Simulation summary

| Crystal | Case | Theory | Remark | Ga 1s XPS binding energy shift (initial-state approximation) referenced to the mean of all Ga sites in the defect-free film [eV] | Initial-state ΔBE(Ga 1s) vs. the same atom without the defect [eV] |
|---|---|---|---|---|---|
| amorphous InGaO_x (In/Ga = 1/2) | Ga atom (bonded to 4 O; 3.63 Å from the defect) at an O vacancy (charge 0; the missing O was bonded to 1 In and 2 Ga; nearest metals In at 1.7 Å, Ga at 1.8 Å, Ga at 2.8 Å, Ga at 3.1 Å and In at 3.3 Å) | DFT (r2SCAN) | not checked against measurements; a learned potential made the glass; includes a lasting rearrangement of the glass; with the core hole its sign may differ | 0.14 | 0.01 |